| crystal | symmetry | system | theory | electron band mass [m₀] |
|---|---|---|---|---|
| perovskite MgGeO3 | Pnma | +0.5% biaxial strain in the (001) plane | DFT-LDA | 0.37 |
| Sr2H3I | P-3m1 | +2% uniaxial strain along [1-100] | GGA-PBE | 0.56 |